{"formula": "first intermediate in silicon nitride wet etching, modeled as aqueous Si-N hydrolysis of the Si(NH2)3-NH2 cluster with assistance from H2SO4", "case": "3 further explicit waters, etchant at 1 mol/L, its parts already together, associative path; at this point: adduct", "xc": "B3LYP-D4/C-PCM", "Si–N distance to the leaving group [Å]": 1.976, "Si–O distance to the incoming group [Å]": 1.828, "angle between the newly bound group and the leaving group at the reaction center [degrees]": 178}
{"formula": "amorphous In-Ga-Zn oxide (In:Ga:Zn = 2:2:1)", "case": "Ga atom (bonded to 5 O at 1.86 to 2.19 Å), defect-free, quenched sample 2", "xc": "r2SCAN with semicore states", "remark": "such values missed their lab check; a learned potential made the glass; the sign means little, as η is near 1", "C_Q(⁷¹Ga) [MHz]": 16.6}
{"formula": "a-InGaZnO4 cooled at a rate of 3 × 10¹² K/s", "case": "Zn atom (bonded to 4 O at 1.90 to 2.06 Å), melt-quench model no. 5, without defects", "xc": "r²SCAN", "remark": "such values missed their lab check; a learned potential made the glass", "⁶⁷Zn quadrupolar coupling constant C_Q [MHz]": -17.1, "EFG asymmetry parameter η": 0.82}
{"formula": "amorphous InGaZnO_x (In/Ga/Zn molar ratio 1/2/1)", "case": "O atom (bonded to 1 Ga and 2 Zn; 3.42 Å from the defect) at an O vacancy holding two H (charge +2; as one H on metal and a hydroxyl; the missing O was bonded to 1 Ga and 3 Zn; nearest metals Zn at 1.8 Å, Zn at 1.9 Å, Zn at 2.1 Å, Ga at 2.4 Å and In at 3.4 Å)", "xc": "LAK on r2SCAN geometries", "remark": "such values missed their lab check; a learned potential made the glass; the sign means little, as η is near 1", "NQCC C_Q for ¹⁷O [MHz]": 2.85}
{"formula": "gas-phase silyl group transfer between RhH(CO)4 and SiH4 producing Rh(SiH3)(CO)4 and H2", "xc": "PW6B95-D3(BJ)//ωB97X-D3(BJ)", "remark": "not checked against measurements", "298 K reaction enthalpy [kJ/mol]": -31.7}
{"formula": "amorphous Al2O3 film surface with an areal OH density of 7.2/nm²", "case": "MoF6 adsorbed on a full inhibitor layer of bis(dimethylamino)dimethylsilane (bound by SiMe2(NMe2)2 + H* → SiC4H12N* + C2H7N; 1.8 per nm²), less one molecule per cell,, in-plane cell area 1.11 nm²", "xc": "transition-state theory on optB88-vdW//r2SCAN+rVV10", "remark": "not checked against measurements; one patch of a glass that a learned potential made; the slab has a lower form; with estimated vibrations", "Ea(molecular desorption, 400 °C) in the Arrhenius rate law [eV]": 1.04, "decadic logarithm of the molecular desorption rate constant in s⁻¹ at 250 °C": 7.9, "decadic logarithm of the molecular desorption rate constant in s⁻¹ at 400 °C": 10.2, "decadic logarithm of the molecular desorption rate constant in s⁻¹ at 550 °C": 11.6}
{"formula": "bare amorphous HfO2", "case": "reaction BuSH → SBu* + H* (by S-H scission; BuSH = butanethiol), 1.19 nm² cell, gas at 10 Pa", "xc": "transition-state theory on HSE06-D3(BJ)//r2SCAN+rVV10", "remark": "r2SCAN+rVV10 missed its lab check on sticking probabilities; no saddle was found; one patch of a glass that a learned potential made; the product can fall back, so it assumes a further step that takes 1 s", "log10 of the site-normalized net reaction rate in s⁻¹ at 150 °C, with competing channels neglected": 4.4, "log10 of the site-normalized net reaction rate in s⁻¹ at 250 °C, with competing channels neglected": 4.4, "log10 of the site-normalized net reaction rate in s⁻¹ at 350 °C, with competing channels neglected": 4.3, "log10 of the site-normalized net reaction rate in s⁻¹ at 450 °C, with competing channels neglected": 2.5}
{"formula": "Sc2Rh5GaB2", "sg": "P4/mbm", "case": "r2SCAN structure", "xc": "LAK + Boltzmann transport with a constant mean free path", "remark": "the same calculation in r2SCAN missed its lab check; so anisotropic that a polycrystal's value can lie far from the mean", "Hall carrier density at 295 K from the absolute value of the average Hall coefficient [×10²² cm⁻³]": 0.484, "Hall mobility at 295 K divided by the mean free path in nm [cm²/(V s)]": 4.33}
{"formula": "clean tungsten (110) surface", "case": "reaction [S]* + HfCl4 → Cl* + [S]HfCl3* at a full inhibitor layer of butanethiol (bound by BuSH → C4H9* + S* + ½ H2; 2.7 per nm²), in-plane cell area 1.48 nm²", "xc": "r2SCAN+rVV10", "remark": "an unconfirmed saddle", "Hf–S distance between the reacting atoms in the transition state [Å]": 2.59, "Hf–Cl distance between the reacting atoms in the transition state [Å]": 3.40, "Cl–W distance between the reacting atoms in the transition state [Å]": 2.48}
{"formula": "gaseous Cr(PF3)4", "xc": "PBE0-D3(BJ)", "energy of the quintet relative to the singlet [kJ/mol]": 8.0, "triplet energy relative to the singlet state [kJ/mol]": 26.9}
{"formula": "SiHF3(ads) on the mixed Si–Ti termination of C54-TiSi2(131) (unit cell edges a < b < c)", "xc": "detailed balance with unit sticking on rev-vdW-DF2", "remark": "this method missed its lab check on binding energies; some starts fell apart, so it may be short-lived", "log10 of the desorption rate constant in s⁻¹ at 200 °C": 3.4, "log10 of the desorption rate constant in s⁻¹ at 300 °C": 5.7, "log10 of the desorption rate constant in s⁻¹ at 400 °C": 7.2}
{"formula": "gas-phase dissociative electron attachment e⁻ + Si(nBu)F2 → Si(nBu)F + F⁻", "xc": "ωB97M-V//ωB97X-D3(BJ)", "remark": "not checked against measurements", "thermochemical threshold at 0 K [eV]": 1.70}
{"formula": "single Ta dopant replacing a host atom 2.2 Å under the Ti(0001) surface", "xc": "r2SCAN+rVV10 on rescaled rev-vdW-DF2 geometries", "remark": "the same calculation in rev-vdW-DF2 missed its lab check on pure metals; magnetic, but relaxed without spin", "reaction energy ΔE for host + Ta(s) → Ta-substituted host + Ti(s) [eV]": 0.29}
{"formula": "GaN", "case": "Al dopant on a Ga site next to the Ga vacancy, charge -3, atom: Ga with 4 N at 1.85 to 1.99 Å, 3.1 Å from the defect", "xc": "r2SCAN ΔSCF", "remark": "such values missed their lab check, which had only other elements", "ΔBE(Ga 2p) vs. defect-free bulk [eV]": -1.42, "initial-state term of ΔEB(Ga 2p) (defective minus perfect crystal) [eV]": -1.43, "final-state contribution to the Ga 2p core-level shift relative to the perfect crystal [eV]": 0.01}
{"formula": "SiH2F2 adsorbed on the (111) facet of CoSi2 with Si as the terminating layer", "xc": "optB88-vdW//rev-vdW-DF2", "remark": "the same calculation in rev-vdW-DF2 missed its lab check", "adsorption energy, with more negative values meaning stronger binding [eV]": -0.28, "formation energy w.r.t. HF(g) + SiH4(g) + H2(g) [eV]": -2.87}
{"formula": "amorphous-like RuO2 layer on Ru(0001) with 3.8 surface OH per nm² (modelling Ru's native oxide)", "case": "reaction O-H* + TiCl4 → O-TiCl3* + HCl, in-plane cell area 1.57 nm²", "xc": "r2SCAN+rVV10", "remark": "not checked against measurements; one patch of a glass that a learned potential made; other bonds change too", "desorption energy of the gaseous by-product [eV]": 0.31}
{"formula": "free pair of neutral helium and oxygen atoms", "case": "lowest-energy electronic solution found, vs. two non-interacting atoms", "xc": "scalar-relativistic CCSD(T)", "remark": "not checked against measurements", "pair potential V(r) at r = 1.2 Å [eV]": 2.562, "pair potential V(r) at r = 1.3 Å [eV]": 2.419, "pair potential V(r) at r = 1.4 Å [eV]": 1.650, "pair potential V(r) at r = 1.5 Å [eV]": 1.114, "pair potential V(r) at r = 1.6 Å [eV]": 0.746, "pair potential V(r) at r = 1.8 Å [eV]": 0.323}
{"formula": "Si(111), with one H on each top Si atom", "case": "etch step (*Si)SiF3 + H2O2(g) → *Si(OH) + SiF3(OH)(g) (H2O2 breaking the last Si-Si back bond; once the site has reacted with 2 HF), 1.15 nm² cell", "xc": "HSE06-D3(BJ)//r2SCAN+rVV10 with a ωB97M-V cluster correction", "remark": "not checked against measurements", "adsorption energy of the unreacted molecule (negative = exothermic) [eV]": -0.27, "ΔEr from isolated reactants to desorbed products [eV]": -5.26, "ΔE from separated reactants to adsorbed products, prior to desorption [eV]": -5.70, "product desorption energy [eV]": 0.44}
{"formula": "gas-phase EI fragmentation pathway SeO3 + e⁻ → SeO2 + O⁺ + 2e⁻", "xc": "r2SCAN-D4//ωB97X-D3(BJ)", "remark": "not checked against measurements", "thermochemical threshold at 0 K [eV]": 15.92}
{"formula": "gas-phase reaction Si(CH3)3(N(C(CH3)(NCH(CH3)2))(CH(CH3)2)) → Si(CH3)3(NHCH(CH3)2) + CH3CH(CH3)NCCH2", "xc": "r2SCAN+rVV10//PBE0-D3(BJ)", "remark": "not checked against measurements", "ΔH_298K of reaction [kJ/mol]": 117.2}
{"formula": "amorphous Si3N4 with 4.3 F and 4.3 NH per nm²", "case": "reaction F* + HfCl4 → Cl* + HfFCl3, 1.16 nm² cell", "xc": "r2SCAN+rVV10", "remark": "one patch of a glass that a learned potential made; the slab has a lower form", "Bader net atomic charge of the reacting Si at the saddle point [e]": 3.14, "Bader net atomic charge of the reacting F at the saddle point [e]": -0.85, "Bader net atomic charge of the reacting Hf at the saddle point [e]": 2.50, "Bader net atomic charge of the reacting Cl at the saddle point [e]": -0.67}
{"formula": "otherwise H-covered Ge(001)-2×1 at ε∥ = −3.0%", "case": "reaction Cl* + H* → HCl(g) (recombinative desorption; both atoms leave one Ge atom) with both atoms from the first of two neighbouring top atoms that aren't dimerised (GeH-Cl and GeH-H), in-plane supercell area 2.41 nm²", "xc": "transition-state theory on RPBE//r2SCAN+rVV10", "remark": "r2SCAN+rVV10 missed its lab check on barriers", "log10[k(300 °C)/s⁻¹]": 0.7, "log10[k(400 °C)/s⁻¹]": 2.7, "log10[k(500 °C)/s⁻¹]": 4.1}
{"formula": "splitting of Al(CH2CHCH2)(CH3)* into Al(CH2CHCH2)* + CH3* on the mixed aluminum/nickel-terminated NiAl(110) surface", "xc": "harmonic transition-state theory on rev-vdW-DF2", "remark": "this method missed its lab check on barriers", "log10 k_fwd (s⁻¹) at 200 °C": 5.6, "log10 k_fwd (s⁻¹) at 300 °C": 6.9, "log10 k_fwd (s⁻¹) at 400 °C": 7.7, "300 °C reverse rate constant per site at unit coverages, log10(k/s⁻¹)": 11.5}
{"formula": "bare Mo(110)", "case": "reaction SiMe2(nBu)(NMe2) → SiMe2(nBu)* + NMe2* (SiMe2(nBu)(NMe2) = butyl(dimethylamino)dimethylsilane), 1.12 nm² cell", "xc": "rev-vdW-DF2//r2SCAN+rVV10", "remark": "r2SCAN+rVV10 missed its lab check on barriers; crowded by its periodic images", "ΔE‡ (from the adsorbed state) [eV]": 0.52, "ETS − E(separated reactants) [eV]": -0.88}
{"formula": "an O vacancy in amorphous In-Ga-Zn oxide (In:Ga:Zn = 5:1:3)", "case": "mean over sites", "xc": "DD-PBE0", "remark": "a learned potential made the glass; not checked against measurements; in r2SCAN it would probably ionise first at most sites; a larger cell would probably lower r2SCAN's barrier at most sites", "minimum one-hop energy barrier for vacancy migration, charge 0 [eV]": 1.80}
{"formula": "clean ruthenium (0001) surface", "case": "reaction Ru(tmm)(CO)3 → Ru(tmm)(CO)2* + CO* (Ru(tmm)(CO)3 = tricarbonyl(trimethylenemethane)ruthenium) at a full inhibitor layer of aniline (bound by aniline → C6H6N* + ½ H2; 1.9 per nm²), 10 Pa gas pressure, 1.57 nm² cell", "xc": "transition-state theory on optB88-vdW//r2SCAN+rVV10", "remark": "not checked against measurements; with estimated vibrations", "Arrhenius activation energy of the reaction from the adsorbed state at 250 °C [eV]": 0.17, "log10 of the surface reaction rate constant relative to the adsorbed state, k in s⁻¹, T = 250 °C": 11.4, "log10(k_rev/s⁻¹) at 250 °C": 9.7, "base-10 logarithm of the per-site forward rate in s⁻¹ at 250 °C, assuming no reverse reaction": 4.2}
{"formula": "aqueous [Co(CH3S)(H2O)5]⁺", "case": "octahedral, quartet, ligand bound by 1 thiol S; ligand, in any protonation state: methanethiolate", "xc": "ωB97M-V/SMD//B3LYP-D4 with no outer waters", "HOMO energy level (E_HOMO) [eV]": -8.013, "lowest virtual orbital energy εL (possibly a diffuse state) [eV]": 0.493, "ΔG_solv (implicit solvent) [kJ/mol]": -319.2, "dipole moment about the center of mass [D]": 9.37}
{"formula": "Al(CH3CH(CH2)CH3)Cp adsorbed on Al-terminated Al3Ti(110)", "xc": "optB88-vdW//rev-vdW-DF2", "remark": "the same calculation in rev-vdW-DF2 missed its lab check; some starts fell apart, so it may be short-lived", "formation energy with Al(s), CH4(g) and H2(g) as reference states [eV]": 6.85}
{"formula": "hydrogenated amorphous silicon carbon nitride (SiCN:H) with 39 at.% H (model composition Si36N22C28H54)", "case": "reaction Si-CH3 + H2S → Si-SH + CH4 of one molecule with one Si-CH3 bond, site selected for a low-lying product state, Si–C distance 1.87 Å, first shell of 2 N and 2 C for the attacked Si, 3 H and 1 Si for the leaving C, Si–C–neighbor angles 109°, 110°, 114°", "xc": "rev-vdW-DF2 on r2SCAN+rVV10 geometries", "remark": "barely checked against measurements; the glass is a bond-switching model; other bonds change too; probably about 0.2 eV too low, to judge by coupled cluster on molecules", "barrier height ΔE‡ relative to the infinitely separated molecule and glass [eV]": 1.66, "reaction barrier measured from the molecule's most stable state beside the bond [eV]": 1.84}
{"formula": "Cl at the Σ9 (221)[1-10] symmetric tilt grain boundary in fcc Ir", "case": "substituting for Ir 1.6 Å from the boundary plane, one solute atom per 0.89 nm²", "xc": "r²SCAN", "remark": "this method missed its lab check", "energy change on moving the solute from a substitutional site in bulk Ir to the segregation site [eV]": -1.36}
{"formula": "Au (single atom) / free-standing pristine 1L 1H-MoS2", "case": "adsorption site, 81-atom periodic sheet", "xc": "r2SCAN+rVV10", "energy of the highest occupied state referenced to the atom-side vacuum level [eV]": -5.26, "lowest unoccupied eigenvalue aligned to the electrostatic vacuum potential on the atom's side [eV]": -4.49}
{"formula": "a-InGaO (In:Ga = 2:1)", "case": "O atom (neighbours Ga at 1.91 Å (which has 4 O), Ga at 1.97 Å (5 O), In at 2.23 Å (5 O), In at 2.26 Å (5 O); 2.9 Å from the defect) at an O vacancy (charge +2; the missing O was bonded to 2 In and 1 Ga; nearest metals Ga at 1.8 Å, In at 2.5 Å, In at 2.6 Å, In at 2.9 Å and In at 3.4 Å)", "xc": "r²SCAN", "remark": "not checked against measurements; a learned potential made the glass; includes a lasting rearrangement of the glass; without the cell's charged background, about 0.2 eV higher per unit of positive charge; with the core hole its sign may differ", "O 1s XPS binding energy shift (initial-state approximation) referenced to the mean of all O sites in the defect-free film [eV]": 0.42, "initial-state O 1s core-level binding energy shift relative to the same atom in the defect-free structure [eV]": 0.36}